First-principles data

* clean (111) surface of copper, reaction [C5H7O2]* + Hf(NMe2)4 → NMe2* + [C5H7O2]Hf(NMe2)3* (Hf(NMe2)4 = tetrakis(dimethylamido)hafnium) at a full inhibitor layer of acetylacetone (enol) (bound by Hacac → C5H7O2* + ½ H2; 2.7 per nm²), cell footprint 1.48 nm², gas pressure set to 10 Pa: transition-state theory on optB88-vdW//r2SCAN+rVV10 (remark: not checked against measurements; a product has no bond to the surface, and might desorb; an unconfirmed saddle; includes a rearrangement of the surface; the product can fall back, so it assumes a further step that takes 1 s; with estimated vibrations) log10 of the net rate per site in s⁻¹, ignoring competing reactions (150 °C) 2.2, log10 of the net rate per site in s⁻¹, ignoring competing reactions (250 °C) -1.2, log10 of the net rate per site in s⁻¹, ignoring competing reactions (350 °C) -3.9
* amorphous InGaZnO4 (cooled at 3 K/ps), O atom (bonded to 2 In and 1 Ga; 3.02 Å from the defect) at an O vacancy holding one H (charge +1; as H on metal; the missing O was bonded to 1 Ga and 3 Zn; nearest metals Ga at 1.8 Å, Zn at 1.9 Å, Zn at 2.9 Å, Zn at 3.1 Å and Ga at 3.3 Å): r²SCAN (remark: not checked against measurements; a learned potential made the glass; includes a lasting rearrangement of the glass; without the cell's charged background, about 0.2 eV higher per unit of positive charge; with the core hole its sign may differ) initial-state O 1s binding-energy shift (relative to its element's mean in the defect-free film) -0.28 eV, initial-state O 1s binding-energy shift (relative to the same atom without the defect) 0.08 eV
* H at an interstitial site in amorphous In-Ga-Zn oxide (In:Ga:Zn = 2:1:3 at. ratio): r²SCAN (remark: a learned potential made the glass; not checked against measurements) standard deviation over sites of the lowest single-hop barrier (charge +1, the proton moves to another O) 0.20 eV
* HfSiO4 (I41/amd), N on O's site next to interstitial H, charge +1, spin 1/2, about C1 symmetry, nucleus: H with 1 N at 1.03 Å and 1 Hf at 2.55 Å, part of the defect, 1.03 Å from the atom with the most spin: r2SCAN on HSE06 geometries (remark: this charge is never the stable one) isotropic ¹H hyperfine coupling a -46.6 MHz, axial ¹H hyperfine coupling b (A∥ = a + 2b) 25.0 MHz, net spin on the atom (in its Voronoi cell) 0.028 electrons
* Cs (Im-3m, #229), r2SCAN-relaxed structure: LAK + Boltzmann transport with a constant mean free path (remark: the same calculation in r2SCAN missed its lab check) apparent carrier density from the size of the mean Hall coefficient at 295 K 0.817 ×10²² cm⁻³, Hall mobility at 295 K per nm of mean free path 2.43 cm²/(V s)
* gaseous CClBr2I, name: dibromochloroiodomethane: r2SCAN-D4//ωB97X-D3(BJ) (remark: this method's mean absolute error is over its lab check's limit) vertical ionization energy 9.25 eV
* Ti(N(CH3)2)2(NH)Cl2 adsorbed on N/Ti-terminated TiN(100): rev-vdW-DF2 longest Ti-Cl bond length within the adsorbate 2.58 Å
* hydroxylated MgO(111), with 13.1 bridging OH per nm², band of the Mg-O stretch of OH bonded to three Mg (2 modes per cell) at the reacting site after the step O-H* + MoO2Cl2 → O-MoO2Cl* + HCl, lateral cell size 0.9 nm²: r2SCAN+rVV10 (remark: such values missed their lab check in r2SCAN+rVV10; the product may have lower forms; less sure, as it couples to atoms that were held) harmonic wavenumber (intensity-weighted mean) 479 cm-1
* the gas-phase dissociative electron attachment e⁻ + BCl2(OMe) → BCl2⁻ + OCH3: B2GP-PLYP-D3(BJ)//ωB97X-D3(BJ) (remark: not checked against measurements) thermochemical threshold energy at 0 K 4.57 eV
* dissociative ionization of gaseous InHI into InI + H⁺ + 2 e⁻ by electron impact: B2GP-PLYP-D3(BJ)//ωB97X-D3(BJ) (remark: not checked against measurements) thermochemical threshold energy at 0 K 14.28 eV
* hydroxylated α-Al2O3(0001) surface with 15.3 bridging OH groups per nm², C atom (in C6H6N; bonded to H and 2 C; one of 5 alike) of the adsorbed product of the step OH* + aniline → NHPh* + H2O, at a coverage of 0.73/nm²: r2SCAN ΔSCF on r2SCAN+rVV10 geometries (remark: the product may have lower forms) core-level C 1s binding energy (from the vacuum level of the adsorbate-free surface, calibrated to one measured line) 288.36 eV
* gas-phase dissociation GaH3(thf) → GaH3 + THF, thf: tetrahydrofuran: PBE0-D3(BJ)//ωB97X-D3(BJ) (remark: not checked against measurements) bond dissociation energy at 0 K 0.68 eV
* (11-23)[1-100] symmetric tilt grain boundary in hcp Hf: r²SCAN (remark: not checked against measurements) work of cleaving the perfect crystal on the boundary's planes 4.39 J/m²
* an isolated pair of neutral Tc and Pt atoms, lowest electronic state found, relative to the separate atoms: scalar-relativistic CCSD(T) (remark: not checked against measurements) interaction energy (0.4 Å apart) 7643.4 eV
* [YCl(OH)(H2O)6]⁺(aq), dodecahedral geometry, singlet state: B3LYP-D4/C-PCM with no outer waters bond length from Y to Cl 2.786 Å, bond length from Y to hydroxide 2.165 Å, shortest bond length from Y to water 2.417 Å, longest bond length from Y to water 2.506 Å
* the gas-phase dissociative ionization e⁻ + Si(O)MeF → SiMeF⁺ + O + 2 e⁻: PBE0-D3(BJ)//ωB97X-D3(BJ) (remark: not checked against measurements) thermochemical threshold energy at 0 K 14.74 eV
* monoclinic HfO2 (P21/c), Si on Hf's site, net spin 1 μB at charge +1 and 0 μB at charge 0: HSE mass-weighted displacement ΔQ between the charge states (+1/0) 3.43 amu^½ Å, largest displacement of an atom between the charge states (+1/0) 0.30 Å
* gaseous c-C4HF7, name: heptafluorocyclobutane: binary-encounter-Bethe (BEB) theory on Hartree-Fock orbitals with an ωB97M-V threshold (remark: not checked against measurements; its ionization threshold is unsure) total electron-impact ionization cross section at 100 eV 11.8 Å², total electron-impact ionization cross section at 200 eV 11.1 Å², total electron-impact ionization cross section at 500 eV 7.51 Å², total electron-impact ionization cross section at 1000 eV 4.82 Å²
* ZnO (P63mc) with B on 6.25% of the Zn sites (2.6×10²¹ cm⁻³), periodic array of neutral dopants, at the undoped r2SCAN lattice, no spin-orbit coupling: HSE06 on r2SCAN geometries (remark: this method missed its lab check; the mass is rough, as the band is strongly mixed) optical effective mass of the electrons 0.633 m_e, unscreened plasma energy 2.40 eV
* an adatom of Ti on free-standing monolayer 2H-MoS2: rev-vdW-DF2 (remark: not checked against measurements) binding energy of the free neutral atom to the sheet (positive if bound) 3.58 eV
* anatase TiO2 (I41/amd, #141), Ti vacancy adjacent to interstitial H (V_Ti–H_i), charge state -3: r²SCAN (remark: such values missed their lab check, which had only other elements) initial-state Ti 2p binding-energy shift from the perfect crystal (one atom 2.7 Å from the defect's centre) -0.57 eV, initial-state Ti 2p binding-energy shift from the perfect crystal (one atom 2.8 Å from the defect's centre) -0.75 eV, initial-state Ti 2p binding-energy shift from the perfect crystal (one atom 3.2 Å from the defect's centre) -0.81 eV, initial-state Ti 2p binding-energy shift from the perfect crystal (one atom 3.3 Å from the defect's centre, the lower in value of 2 sorts there) -0.71 eV, initial-state Ti 2p binding-energy shift from the perfect crystal (one atom 3.3 Å from the defect's centre, the higher in value of 2 sorts there) -0.18 eV, initial-state Ti 2p binding-energy shift from the perfect crystal (one atom 3.4 Å from the defect's centre) -0.45 eV
* gas-phase ion-pair formation e⁻ + SiF3(OMe) → SiF2(OMe)⁺ + F⁻ + e⁻: ωB97M-V//ωB97X-D3(BJ) (remark: not checked against measurements) thermochemical threshold energy at 0 K 11.47 eV
* oxygen adatom on a free-standing trigonal-prismatic (2H) WTe2 monolayer: r2SCAN+rVV10 with spin–orbit coupling (remark: the same atoms are lower as another defect; such values missed their lab check) transition level above valence band (0/-1) 1.07 eV, transition level below conduction band (0/-1) -0.21 eV, transition level relative to the vacuum level (0/-1) -3.52 eV
* magnesium-doped wurtzite BeO (41.7% of cation sites), zero external stress, random alloy modelled by one Be28Mg20O48 SQS: r2SCAN+rVV10 volume per cation site 17.46 Å³, c/a ratio 1.544, mean internal parameter u 0.3883
* Al in place of one Ti atom 1.3 Å below the Al-terminated γ-TiAl(110) surface, planes indexed using the cell with four atoms: rev-vdW-DF2 (remark: this method missed its lab check on pure metals) substitution energy (Al taken from solid Al, Ti returned to solid Ti) -0.09 eV, segregation energy (from the like site 4.2 Å deep, negative if this site is favored) -0.19 eV
* the gas-phase ion-pair formation e⁻ + CpH → Cp⁺ + H⁻ + e⁻, parent molecule: cyclopentadiene: ωB97M-V//ωB97X-D3(BJ) (remark: not checked against measurements) thermochemical threshold energy at 0 K 10.99 eV
* the reaction MoI3* → MoI2* + I* on Mo(321): RPBE//rev-vdW-DF2 (remark: a bond is so stretched that an adsorbate may be little more than its pieces) activation barrier from the adsorbed reactant 0.03 eV
* gaseous WH6, name: tungsten hexahydride: ωB97M-V without VV10//ωB97X-D3(BJ) (remark: not checked against measurements) mean static electronic polarizability 7.26 Å³
* •Si≡N3 defect near the interface of Si3N4 on polar-face GaN, 1.0 Å into the amorphous Si3N4 from interface 2, the N face, (000-1), of GaN against Si3N4, total charge 0, reaction: Si-H + H′2 → Si-H′ + HH′: RPBE (remark: one path at one site in one model; not checked against measurements) energy of the initial state relative to the neutral passivated site alone and H2 in the gas 1.23 eV, energy of the transition state relative to the neutral passivated site alone and H2 in the gas 2.87 eV, energy of the final state relative to the neutral passivated site alone and H2 in the gas 0.52 eV
* pristine (0001) facet of Ru, ordered monolayer of the sulfonic acid C4H10O3S (R-SO3H → RSO3* + ½ H2, R = butyl): BEEF-vdW on rev-vdW-DF2 geometries (remark: this kind of calculation missed its lab check) packing density with the lowest energy per molecule (out of 3.17, 3.97 and 4.54) 3.97 molecules/nm²
* gaseous La(SH), name: (sulfanyl)lanthanum: ωB97X-D3(BJ) harmonic wavenumber (mode 1 of 3 in ascending order) 173 cm-1, harmonic wavenumber (mode 2 of 3 in ascending order) 374 cm-1, harmonic wavenumber (mode 3 of 3 in ascending order) 2654 cm-1
* a-InZnO (In:Zn = 1:1), metal with a share of the trapped electrons at interstitial H (charge -1; with two electrons trapped on metals): r²SCAN (remark: such values missed their lab check; a learned potential made the glass; some sites may ionize in a larger cell; most sites include a lasting rearrangement of the glass; most sites are probably less stable than at charge +1) size of the quadrupole coupling C_Q of ⁶⁷Zn (mean over 6 sites where that is Zn) 12.9 MHz, size of the quadrupole coupling C_Q of ⁶⁷Zn (lowest of 6 sites where that is Zn) 8.4 MHz, size of the quadrupole coupling C_Q of ⁶⁷Zn (highest of 6 sites where that is Zn) 18.2 MHz, scatter (1σ) of the size of the quadrupole coupling C_Q of ⁶⁷Zn (over 6 sites where that is Zn) 3.7 MHz